Task: estimate the DFT (PBEsol) result for tetragonal BePb2STe2 (space group I4/mmm).
Answer: harmonic mean of the directional hole effective masses 0.384 m₀

Q: What does BEEF-vdW give for monoclinic Cd2Pb2SSe3 (space group Cm) (under 3 GPa pressure)?
A: The harmonic mean of the directional hole effective masses is 0.468 m₀.

Q: What does DFT (PBEsol) give for orthorhombic GaHg2NaS4 (space group Ama2) (remark: doubtful)?
A: The harmonic mean of the directional hole effective masses is 0.368 m₀.

Task: estimate the r2SCAN meta-GGA result for monoclinic V2HgZnO7 (space group C2/m) (C2 ordered phase, 67% dissimilar pairs).
Answer: harmonic mean of the directional hole effective masses 2.037 m₀, median photon energy hν for optical transitions 5.746 eV and relative energy taking the C2 atomic ordering with 100% unlike-species pairs as zero 2.464 meV atom⁻¹

Q: What does r2SCAN+D3(BJ) give for C7H3F2As (space group P21/m) (at 2 GPa) (remark: doubtful: the cell isn't fully relaxed)?
A: The harmonic mean of the directional hole effective masses is 2.201 m₀.

Q: What does DFT (PBEsol) give for monoclinic Be2Si2PAs3 (space group C2)?
A: The harmonic mean of the directional hole effective masses is 0.254 m₀ and the median photon energy hν for optical transitions is 4.395 eV.

Q: What does M11-L give for rhombohedral VLiSe2 (space group R3m) ((0001)-plane biaxial strain: +1.5%, cell clamped out of plane) (remark: doubtful: the gap is so narrow that the bands may be inverted)?
A: The harmonic mean of the directional hole effective masses is 1.486 m₀.

Q: What does mBJ give for tetragonal Sc2Sr2O5 (space group P4/mmm) (-2% [100] uniaxial strain) (remark: doubtful)?
A: The harmonic mean of the directional hole effective masses is 1.367 m₀.

Q: What does vdW-DF-cx give for Ba3HfGeO7 (space group I4mm)?
A: The harmonic mean of the directional hole effective masses is 5.351 m₀.

Q: What does DFT (PBEsol) give for orthorhombic Ga2Li2Se3S (space group Fmm2)?
A: The harmonic mean of the directional hole effective masses is 0.513 m₀.

Q: What does mBJ give for Li7TaO6 (space group R3) (remark: doubtful)?
A: The harmonic mean of the directional hole effective masses is 1.711 m₀.

Q: What does mBJ give for orthorhombic Zn2SrO3 (space group Immm)?
A: The harmonic mean of the directional hole effective masses is 1.270 m₀.

Task: estimate the MS2 result for tetragonal Cu2BeGeS4 (space group I-4).
Answer: harmonic mean of the directional hole effective masses 0.627 m₀

Q: What does AM05 give for orthorhombic ZrSiO4 (space group Cmmm)?
A: The harmonic mean of the directional hole effective masses is 1.651 m₀.

Q: What does DFT (PBEsol) give for monoclinic VNbO5 (space group Cc)?
A: The harmonic mean of the directional hole effective masses is 2.684 m₀.

Task: estimate the rVV10 result for C10H10Cl2ZnN6O2 (space group P-1) (on the lattice of C10H10Cl2HgN6O2) (remark: doubtful).
Answer: harmonic mean of the directional hole effective masses 4.019 m₀